compound, symmetry, case, theory, remark, result
α-quartz SiO₂, P3₂21, "Ir in an interstitial position, total magnetic moment 1 μB for q = +2 and 2 μB for q = +1, metastable configuration at q = +1", r2SCAN, "a lower electronic state was found; such barriers missed their lab check, and real ones can be far lower", "nonradiative electron capture barrier in the Marcus approximation, charge state +2 before capture 1.60 eV; classical hole trapping barrier from configuration-coordinate potential energy curves, defect charge +1 before capture 0.03 eV; Marcus barrier for valence-band hole capture by the +1 charge state 0.00 eV"
amorphous HfO₂ with 7.5 HF nm⁻² adsorbed on the clean surface, -, "removal of one surface atom as H2O(g), cell area 1.20 nm²", rev-vdW-DF2//r²SCAN+rVV10, "not checked against measurements; a rebuilt layer, which a real surface needn't reach; an upper bound; one patch of a glass that a learned potential made", "lowest removal energy found among the sites, with any ligands supplied by the surface 1.16 eV"
N2H4 adsorbed on bare Mo(110), -, "coverage 0.89 per nm², intact", r²SCAN+rVV10, -, adsorbate net charge from Bader analysis 0.05 e; ΔΦ -1.13 eV
pair of neutral He and Ca atoms in vacuum, -, lowest-energy electronic state found, scalar-relativistic r²SCAN, -, highest occupied molecular orbital energy at a separation of 0.05 Å -2.92 eV; highest occupied molecular orbital energy at a separation of 0.07 Å -2.88 eV; highest occupied molecular orbital energy at a separation of 0.1 Å -2.76 eV; highest occupied molecular orbital energy at a separation of 0.125 Å -3.10 eV; highest occupied molecular orbital energy at a separation of 0.15 Å -2.72 eV; highest occupied molecular orbital energy at a separation of 0.2 Å -2.47 eV
the gas-phase oxidative addition Ir(EtCp) + SiH2Cl2 → IrH(SiHCl2)(EtCp), -, -, ωB97X-D3(BJ), -, change in entropy from reactants to products at 298 K and 1 bar -202.7 J/(mol K); ΔZPE of reaction 8.1 kJ/mol
zinc blende GaSb, F4̄3m, "Zn-on-Ga substitution, N_defect = 1e20 cm^-3, charge state -1, free-carrier scattering omitted", HSE06 (partly with r²SCAN force constants) + T-matrix and Boltzmann transport, the same calculation in r2SCAN missed its lab check on dopants that give free carriers; the defect's scattering is probably a little low, average phonon-defect scattering rate at 0.5 THz 0.0095 ns⁻¹; average phonon-defect scattering rate at 1 THz 0.21 ns⁻¹; average phonon-defect scattering rate at 1.5 THz 3.9 ns⁻¹; average phonon-defect scattering rate at 2 THz 11 ns⁻¹; average phonon-defect scattering rate at 3 THz 1.6 ns⁻¹
layer of adsorbed (CH₃)₃CN on N-terminated ε-TaN(101̄1), -, A = 1.12 nm², rev-vdW-DF2, -, "work function at a coverage of 3.6 per nm² 3.35 eV; adsorbate Bader charge, averaged over the adlayer, at 3.6 adsorbates/nm² -0.97 e"
zinc-blende AlAs, F-43m, Ru on Al's site, DD-RSH-CAM, -, distance between Ru and its nearest neighbor As in the +1 charge state 2.37 Å; off-center displacement of Ru (charge state +1) 0.06 Å; distance between Ru and its nearest neighbor As in the 0 charge state 2.39 Å; off-center displacement of Ru (charge state 0) 0.07 Å; distance between Ru and its nearest neighbor As in the -1 charge state 2.41 Å; off-center displacement of Ru (charge state -1) 0.01 Å
amorphous Ta2O5 with 4.7 OH per nm², -, "MoCl5 adsorbed on a full inhibitor layer of acetic acid (bound by AcOH + OH* → C2H3O2* + H2O; 3.9 per nm²), 1.27 nm² cell", transition-state theory on HSE06-D3(BJ)//r²SCAN+rVV10, not checked against measurements; one patch of a glass that a learned potential made; the slab has a lower form; with estimated vibrations, activation energy for molecular desorption from the Arrhenius equation at 400 °C 1.39 eV; decadic logarithm of the molecular desorption rate constant in s⁻¹ at 250 °C 3.5; decadic logarithm of the molecular desorption rate constant in s⁻¹ at 400 °C 6.5; decadic logarithm of the molecular desorption rate constant in s⁻¹ at 550 °C 8.4
an N dangling bond (backed by three Ga) near the interface of Si3N4 on the polar faces of GaN, -, "0.9 Å into the GaN from interface 2, the N face, (000-1), of GaN against Si3N4, total charge 0, reaction: N• + H2 → N-H + H", r²SCAN + harmonic transition-state theory, "one path at one site in one model; the released atom ends up bonded, not free; only H's modes are counted; no tunnelling; not checked against measurements", deuterium kinetic isotope effect (kH/kD) for the backward reaction at 125 °C 2.8; deuterium kinetic isotope effect (kH/kD) for the backward reaction at 400 °C 1.8
a-Al₂O₃ slab with 7.2 surface OH per nm², -, "reaction PhPO3H2 → C6H6O3P* + H* (by O-H scission; PhPO3H2 = phenylphosphonic acid), 1.11 nm² surface unit cell, gas-phase pressure of 10 Pa", transition-state theory on ωB97M-V//r²SCAN+rVV10, "r2SCAN+rVV10 missed its lab check on sticking probabilities; a lower path may exist; includes a surface proton's move; one patch of a glass that a learned potential made; other bonds change too; the product can fall back, so it assumes a further step that takes 1 s; the slab has a lower form; with estimated vibrations", "log10 of the net turnover frequency in s⁻¹ at 150 °C, neglecting competing reactions 1.3; log10 of the net turnover frequency in s⁻¹ at 250 °C, neglecting competing reactions 1.3; log10 of the net turnover frequency in s⁻¹ at 350 °C, neglecting competing reactions 1.3; log10 of the net turnover frequency in s⁻¹ at 450 °C, neglecting competing reactions 1.2"
"NH₂/NH-terminated β-Si₃N₄(0001) (6.0 NH₂ nm⁻², 6.0 NH nm⁻²)", -, "reaction Hf-N-H* + Si2Cl6 → Hf-N-Si(SiCl3)Cl2* + HCl (next cycle's ligand exchange; following N-H* + HfCl4 → N-HfCl3* + HCl and then N-HfCl3* + NH3 → N-HfCl2(NH2)* + HCl and then N-HfCl2(NH2)* + NH3 → N-HfCl(NH2)2* + HCl and then N-HfCl(NH2)2* + NH3 → N-Hf(NH2)3* + HCl; the grafted Hf is bonded to one N and two NH2 of the surface; SiCl3 = trichlorosilyl), surface supercell of 1.50 nm²", r²SCAN+rVV10, this method missed its lab check on barriers; a higher saddle may lie on the way; a lower path may exist, "transition-state energy relative to the adsorbed state 0.53 eV; transition-state energy relative to the separated reactants -1.27 eV; Eb,rev from an intermediate state 0.04 eV; ΔE‡_overall, largest rise from any state to a subsequent one, desorption step included 1.22 eV"
the gas-phase reaction Al(OEt)3 → Al(OEt)2 + OEt, -, -, a collision-limit estimate on ωB97M(2)//PBE0-D3(BJ), not checked against measurements, common logarithm of an upper bound on the high-pressure-limit rate constant in s⁻¹ at 200 °C -31.6; common logarithm of an upper bound on the high-pressure-limit rate constant in s⁻¹ at 300 °C -22.4; common logarithm of an upper bound on the high-pressure-limit rate constant in s⁻¹ at 400 °C -15.9
Si(110) surface with all other sites capped by H, -, "band of the rock of NH2 bonded to Si (one mode per cell) at the reacting site after the step NH3(g) → NH2* + H* (at two bonded surface atoms (bare Si and bare Si)), simulation cell of 1.3 nm²", rev-vdW-DF2, not checked against measurements; the product may have lower forms, IR intensity per cell with the field normal to the surface 0.0 km/mol
uncovered Cu(111) substrate, -, "one impact of a neutral 25 eV Cl atom, perpendicular impact on a slab at 0 K, lateral offsets of 0.71 and 1.90 Å from two uppermost Cu atoms, depth positive below the highest host atom and negative above", r²SCAN molecular dynamics, "one trajectory, not a mean", depth z of the projectile 37 fs into the simulation -0.93 Å; depth z of the projectile 48.5 fs into the simulation -1.40 Å; depth z of the projectile 70.6 fs into the simulation -2.36 Å; depth z of the projectile 94.6 fs into the simulation -3.20 Å; depth z of the projectile 107.4 fs into the simulation -3.55 Å; depth z of the projectile 134.7 fs into the simulation -4.16 Å
hexagonal KNbO₃ with 4H stacking, -, "fully relaxed, space group P21", r²SCAN+rVV10, not checked against measurements; the 4H hexagonal cell's phonons weren't tested, shortest lattice parameter 5.833 Å; second-largest lattice parameter 5.915 Å; length of the longest unit-cell vector 9.664 Å; Vf.u. 71.76 Å³; maximum atomic offset with respect to the ideal structure 0.27 Å